Computed values

r2SCAN run on LiBF₄ [No. 31] finished: magnetic moment = 0.00 μB per atom
r²SCAN+rVV10 run on NeCs2PdI6 [Fm-3m] finished: magnetic moment = 0.00 μB per atom
r2SCAN run on KAlGe (potassium aluminum germanide) [No. 187] finished: magnetic moment = 0.00 μB per atom
r2SCAN run on LaB2C4 [C2/c] finished: magnetic moment = 0.00 μB per atom
PBEsol run on Li₂Nb₃Si₄ (lithium niobium silicide) [No. 38] finished: magnetic moment = 0.00 μB per atom
r2SCAN run on intermetallic Nb₂Be₂Al [No. 43] finished: magnetic moment = 0.00 μB per atom
PBEsol run on KOCN [Pnma] finished: magnetic moment = 0.00 μB per atom
r²SCAN+rVV10 run on SnBa₃Si₂O₉ [No. 15] finished: magnetic moment = 0.00 μB per atom
r2SCAN run on Tl₂HgBr₄ (thallium mercury bromide) [No. 123] finished: magnetic moment = 0.00 μB per atom
r2SCAN run on Ca₃Cu₂FeN₄ (calcium copper iron nitride) [No. 115] finished: magnetic moment = 0.00 μB per atom
r²SCAN+rVV10 run on TlSbP₂Se₆ [No. 4] finished: magnetic moment = 0.00 μB per atom
r2SCAN run on Sc₂HfO (scandium hafnium oxide) [No. 194] finished: magnetic moment = 0.00 μB per atom
r2SCAN run on PbAg₄SeI₄ [No. 156] finished: magnetic moment = 0.00 μB per atom
r2SCAN run on LiBe3AlS5 [P1] finished: magnetic moment = 0.00 μB per atom
r2SCAN run on Ca₄GeSeS₄ [No. 31] finished: magnetic moment = 0.00 μB per atom
vdW-DF3-opt2 run on LiHCO₂·H₂O [No. 38] finished: magnetic moment = 0.00 μB per atom
r2SCAN run on GeSi5P4 [Imm2] finished: magnetic moment = 0.00 μB per atom
r2SCAN run on LaIrP (lanthanum iridium phosphide) [No. 194] finished: magnetic moment = 0.00 μB per atom
r2SCAN run on intermetallic La₆CdPb [No. 225] finished: magnetic moment = 0.24 μB per atom
PBEsol run on ScPd₄PtH₄ (scandium palladium platinum hydride) [No. 65] finished: magnetic moment = 0.00 μB per atom
r2SCAN run on MgGeO₃ [No. 12] finished: magnetic moment = 0.00 μB per atom
r²SCAN+rVV10 run on Y₂PI₂ [No. 166] finished: magnetic moment = 0.00 μB per atom
r²SCAN+rVV10 run on LiMgAs [F-43m] finished: magnetic moment = 0.00 μB per atom
r2SCAN run on LiMgAu2 [Fm-3m] finished: magnetic moment = 0.00 μB per atom